We ran SevenNet-0 (machine-learned potential) on Zn6CuHf (P4/mmm, #123) (remark: doubtful: it relaxed to a cell whose proportions differ from the given one's by over 8%) and found that its incompressibility is 107 GPa.